We ran HSE06-D3(BJ)//r2SCAN+rVV10 on the etch step (*Ge)2(*SiCl)GeCl → the surface without it + GeCl2(g) (GeCl2 leaving, with its neighbour's Cl) on Cl-terminated Si0.5Ge0.5(100)-(2×1) surface with one Cl per dimer atom (initial-state d(Ge–Cl) = 2.16 Å, d(Ge–Ge) = 2.44, 2.45 Å, d(Ge–Si) = 2.47 Å, 1.22 nm² surface cell) (remark: r2SCAN+rVV10 missed its lab check on barriers; for the first to leave a perfect terrace; no saddle was found; one random arrangement of the alloy) and found that its ΔE‡ is 4.97 eV.

We ran RPBE//r2SCAN+rVV10 on the etch step (*N)2(*NH)SiH + H2O(g) → (*N)2SiH(OH)···*NH2 (H2O adding across the Si-N back bond (to *NH)) on β-Si3N4(0001) with 6.0 Si-H and 6.0 NH per nm² (1.50 nm² cell) (remark: r2SCAN+rVV10 missed its lab check on barriers) and found that its forward barrier from the adsorbed state is 1.64 eV, its transition state energy ETS referenced to the free reactants is 1.68 eV, its backward activation energy Ea,b is 0.66 eV and its overall energy barrier (largest rise from any state to a later one) is 1.68 eV.

We ran HSE06-D3(BJ)//r2SCAN+rVV10 on the reaction H2O(g) + Cl* → OH* + HCl(g) (exchange with a surface group; the molecule's H atom bonds to the surface group's Cl atom, and the rest of the molecule stays on the surface) at a surface Ga atom on GaN(0001) surface with spectator H adatoms away from the reaction site (0.75 ML H coverage, H on an adjacent Ga, 1.05 nm² surface cell) (remark: not checked against measurements; no saddle was found) and found that its Ea (relative to the adsorbed state) is 2.52 eV.

We ran rev-vdW-DF2//r2SCAN+rVV10 on the reaction H2Se(g) → SeH* + H* (dissociative adsorption; SeH goes to the In atom and H to the P atom) at the two atoms of one dimer (bare In and bare P) on clean InP(001)-2×4 reconstruction with mixed dimers (2.77 nm² surface cell) (remark: r2SCAN+rVV10 missed its lab check on barriers) and found that its forward barrier from the adsorbed state is 0.18 eV, its transition state energy ETS referenced to the non-interacting reactants is -0.34 eV and its barrier ΔE‡ to the back reaction is 0.90 eV.

When the ligand transfer O* + SF4 → O-SF3* + F*, which hands F to a top La atom (originally bonded to 6 O) on bare hexagonal La2O3(0001) (1.20 nm² cell) is calculated with HSE06-D3(BJ)//r2SCAN+rVV10 (remark: not checked against measurements), the activation energy Ea, referenced to the adsorbed state is 0.00 eV, the apparent activation barrier relative to the separated reactants is -1.44 eV and the activation barrier in the reverse direction is 0.45 eV.

When the reaction SiCl3* → SiCl2* + Cl* (further dissociation; following Si2Cl6 → SiCl3* + SiCl3*; the grafted Si is bonded to one O of the surface; SiCl3 = trichlorosilyl) on clean alpha-Al2O3 (0001) (surface cell area 1.37 nm²) is calculated with r2SCAN+rVV10 (remark: not checked against measurements), the Ea from the start of the path is 0.10 eV and the ΔE‡_rev is 0.01 eV.

We ran rev-vdW-DF2//r2SCAN+rVV10 on the etch step (*Ge)2(*GeH)Ge(SH) + H2O(g) → (*Ge)2Ge(OH)(SH) + *GeH2 (H2O breaking the Ge-Ge dimer bond) on SH/H-terminated Ge(100)-(2×1), one SH and one H per dimer, with the SH groups all on one side of the row (site atom Ge initially bonded to S (2.26 Å) and three Ge (2.45, 2.46, 2.50 Å), 1.28 nm² supercell) (remark: r2SCAN+rVV10 missed its lab check on barriers) and found that its activation energy Ea, referenced to the adsorbed state is 1.16 eV, its apparent activation barrier relative to the separated reactants is 0.79 eV and its activation barrier in the reverse direction is 0.70 eV.

When the etch step (*O)2SiF2 + HCl(g) → (*O)SiClF2 + *OH (HCl breaking the Si-O back bond; once the site has reacted with 1 HF) on α-quartz SiO2(10-10) with 7.6 vicinal silanols per nm² (1.31 nm² cell) is calculated with HSE06-D3(BJ)//r2SCAN+rVV10 (remark: r2SCAN+rVV10 missed its lab check on barriers), the forward barrier from the adsorbed state is 1.53 eV, the transition state energy ETS referenced to the free reactants is 1.16 eV and the backward activation energy Ea,b is 0.81 eV.

When the reaction O-H* + O-GaCl2* → (O)2GaCl* + HCl (later ligand exchange; following O-H* + GaCl3 → O-GaCl2* + HCl; the grafted Ga is bonded to one O and two OH of the surface) on hydroxylated β-Ga2O3(010) surface (5.8 terminal OH nm⁻², 5.8 bridging OH nm⁻²) (surface cell area 1.37 nm²) is calculated with ωB97M-V//r2SCAN+rVV10 (remark: r2SCAN+rVV10 missed its lab check on barriers; a lower path may exist; the saddle may be that of another motion), the forward reaction barrier, Ea,fwd is 1.47 eV, the Eb,rev referenced to the adsorbed products is 0.04 eV and the ΔE‡_overall, largest rise from any state to a subsequent one, desorption step included is 1.76 eV.

When the etch step PF3(g) → F (on 3 Y) + PF2 (on 1 O and 1 Y) (PF3 breaking its P-F bond) on bare bixbyite Y2O3(111) (1.94 nm² cell) is calculated with r2SCAN+rVV10 (remark: not checked against measurements; no saddle was found; the path starts from an adduct; the saddle covers only a later part of the step), the reaction barrier relative to the initial structure of the pathway is 0.00 eV.

We ran rev-vdW-DF2//r2SCAN+rVV10 on the ligand transfer F* + SiCl3(CH3) → Cl* + SiFCl2(CH3), which hands Cl to a top Hf atom (originally bonded to 6 F) on amorphous HfF4 (surface unit cell of 1.39 nm²) (remark: r2SCAN+rVV10 missed its lab check on barriers; one site of one small amorphous model) and found that its activation energy Ea, referenced to the adsorbed state is 0.58 eV, its apparent activation barrier relative to the separated reactants is 0.12 eV, its reverse barrier height referenced to the adsorbed products is 0.74 eV and its max_(i<j) (Ej − Ei) along the reaction path, including desorption is 0.58 eV.

When the reaction O-H* + O-GaMe2* → (O)2GaMe* + CH4 (later ligand exchange; following O-H* + GaMe3 → O-GaMe2* + CH4; the grafted Ga is bonded to two O of the surface) on hydroxylated HfO2(001) of the monoclinic phase, with 7.6 bridging OH groups per nm² (1.06 nm² surface cell) is calculated with r2SCAN+rVV10 (remark: this method missed its lab check on barriers; may be largely strain), the barrier height ΔE‡ is 1.58 eV and the reverse activation barrier Ea,r with respect to the adsorbed products is 1.45 eV.

When the reaction Nb-O + CH3OH → Nb-OCH3 + H-O of one molecule with one Nb-O bond in a-Nb2O5 (attack on Nb bonded to 5 O, cleaving one typical 1.83 Å bond to O that bridges 2 Nb at 136°) is calculated with r2SCAN+rVV10 (remark: barely checked against measurements; a learned potential made the glass; other bonds change too; probably about 0.2 eV too low, to judge by coupled cluster on molecules; the search is unsure in glasses with a metal; includes the molecule's move from another atom, where it may react more easily; the attacked bond doesn't fully break; the search may have missed a lower form), the activation energy relative to the molecule's lowest-energy state next to the bond is 0.96 eV.

We ran r2SCAN+rVV10 on the etch step (*C)3CH + Br(g) → (*C)3C• + HBr(g) (Br• taking H) on diamond(111), with one H on each top C atom (0.88 nm² cell) (remark: this method missed its lab check on barriers; no saddle was found; semilocal DFT tends to lower or remove radicals' barriers; the gas has taken charge in one state, which semilocal DFT tends to put too low) and found that its activation energy Ea, referenced to the adsorbed state is 1.41 eV.

When the reaction OH* + phenol → OPh* + H2O (surface group's replacement) on hydroxylated rutile SnO2(110) with 4.7 terminal and 4.7 bridging OH groups per nm² (surface cell area 1.29 nm²) is calculated with RPBE//r2SCAN+rVV10 (remark: not checked against measurements; sensitive to the slab's thickness), the Ea (relative to the adsorbed state) is 1.44 eV, the relative energy of the transition state (zero = separated reactants) is 1.53 eV, the Eb,rev referenced to the adsorbed products is 0.99 eV and the ΔE‡_overall, largest rise from any state to a subsequent one, desorption step included is 1.53 eV.

We ran ωB97M-V//r2SCAN+rVV10 on the etch step *Ga + *PH2 + HCl(g) → *Ga-Cl + PH3(g) (HCl turning PH2 into PH3; once the site has reacted with 2 HCl) on (110)-oriented GaP with a clean surface (surface unit cell of 1.25 nm²) (remark: not checked against measurements; a lower path may exist; the saddle may be that of another motion) and found that its activation energy Ea, referenced to the adsorbed state is 0.88 eV, its apparent activation barrier relative to the separated reactants is 0.50 eV and its reverse barrier height referenced to the adsorbed products is 0.89 eV.